Crystal	Space group	Case	Theory	HSE06 donor ionization energy [eV]	HSE06 defect acceptor level above the VBM [eV]	HSE06 trap depth of the deepest defect level, relative to the nearest band edge [eV]
beta-TiAl2O5	Cmcm, #63	interstitial S	the study of a defect in HSE06 (with r2SCAN's lattice and size correction)	1.87	3.66	1.87